DFT results

r2SCAN predicts that Ti4Al7Ge [P-1] (close pair) has a shortest Ge···Ge pair distance d<sub>min</sub> of 2.827 Å. vdW-DF3-opt2 gives BaLaZn<sub>4</sub> [P6/mmm] (remark: doubtful: it includes the strain energy of another functional's geometry) an enthalpy of formation of -0.33 eV/atom. r2SCAN gives a neutral nitrogen interstitial defect in Ba<sub>2</sub>InPd<sub>3</sub> [R-3m] (24-atom host supercell) a maximum host-atom displacement of 0.496 Å. r2SCAN+rVV10 predicts that C<sub>2</sub>Fe<sub>5</sub>V [P2<sub>1</sub>] (remark: doubtful) has an enthalpy of formation of 0.02 eV/atom. r2SCAN+rVV10 predicts that the Ge<sub>2</sub>Ni<sub>2</sub>TiZr(11-20) surface [R3m] (film 8.1 angstroms in thickness) (remark: doubtful: the gap is so narrow that the bands may be crossed or inverted) has a theoretical bandgap energy of 0.12 eV. PBEsol predicts that a neutral antimony vacancy defect (site 2 of 6) in As<sub>2</sub>Ga<sub>7</sub>InSb<sub>6</sub> [P1] (vs. pure elements, 32 atoms/cell) (remark: doubtful) has a ΔE<sub>f</sub> of 2.70 eV. LDA predicts that Al<sub>11</sub>As<sub>9</sub>Ga<sub>3</sub>P<sub>6</sub>Zn [Cm] has a theoretical width of the largest electronic gap close to E<sub>F</sub> of 1.348 eV and a theoretical E<sub>gap</sub> (HOMO-LUMO) of 0.000 eV. PBEsol gives In substituting for Ir in IrCo2Al3 [P4/mmm] (1 in 4) (remark: doubtful) a net spin magnetization integrated over the cell of 2.949 Bohr magnetons. r2SCAN gives CuAgSn2Zn2Mn2Se8 [C2] a magnetic moment per atom of 0.53 μB per atom. r2SCAN predicts that the Co<sub>5</sub>MoTi<sub>6</sub>(010) surface [Cmmm] (film 12.5 angstroms in thickness) has a specific surface energy of 2.11 J/m². PBEsol gives a (100) thin film of AgAl (approximately 9 Å thick, {110} in cubic notation, with indium replacing the outermost aluminum) a work function of 4.16 eV. LDA gives Ag<sub>2</sub>F<sub>5</sub>Zn [Cc] a N(E) within ~0.4 eV of E<sub>F</sub> of 0.440 states/eV per atom.